r²SCAN+rVV10 run on IrLaGe3 (I4mm), (001)-plane biaxial strain: +2% finished: density of states within about 0.2 eV of the Fermi level = 0.316 states/eV per atom
WC run on Au3Ag3Sn2 (Pmm2), at 10 GPa finished: density of states within about 0.2 eV of the Fermi level = 0.304 states/eV per atom
PBEsol run on Mo3V (Cmmm) finished: density of states within about 0.2 eV of the Fermi level = 0.548 states/eV per atom, mean Fermi velocity = 6.078 10⁵ m/s
PW91 run on Mn2PtNi (Pmmm) (remark: doubtful) finished: density of states within about 0.2 eV of the Fermi level = 1.315 states/eV per atom, mean Fermi velocity = 2.168 10⁵ m/s
PBEsol run on Cr2OSe (R-3m) (remark: not the ground state) finished: density of states within about 0.2 eV of the Fermi level = 0.664 states/eV per atom, mean Fermi velocity = 2.996 10⁵ m/s, spin polarisation near the Fermi level = 55.97 %, largest spin moment on one atom = 3.455 μB
PBE run on TaTiHfN3 (P3m1) finished: density of states within about 0.2 eV of the Fermi level = 0.366 states/eV per atom
MS2 run on RuO2 (P42/mnm) finished: density of states within about 0.2 eV of the Fermi level = 0.415 states/eV per atom
optB88-vdW run on ordered Ta0.5Nb0.5Ir (P4/mmm) finished: density of states within about 0.2 eV of the Fermi level = 0.800 states/eV per atom